First-principles data

When Ni3RuSb3 (P2_1, no. 4) is calculated with r2SCAN+rVV10, the computed band gap is 0.00 eV. When U2IrZn3 (P6_3/mmc, no. 194) is calculated with r²SCAN, the magnetic moment is 0.00 μB/atom. When Ba3NF3 (P2_1/m, no. 11) is calculated with r²SCAN, the bulk modulus is 47 GPa. We ran r²SCAN on RhPt3Zn4 (P4/mmm) and found that its bulk modulus is 198 GPa. When ZrSiSe4 (P2/m, no. 10) is calculated with r2SCAN+rVV10, the density is 4.67 g/cm³, the energy above competing phases is 30 meV/atom and the cohesive energy is 4.61 eV/atom. In experiments on S (Fddd), the band gap is 2.5 eV. When S (P3_221, no. 154) is calculated with r2SCAN+D4, the computed band gap is 2.20 eV. When Zr2TaN3 (P6_3/mmc, no. 194) is calculated with r²SCAN, the bulk modulus is 291 GPa. We ran r²SCAN on LuTaRu4Sn2 (R-3m, no. 166) and found that its magnetic moment is 0.00 μB/atom.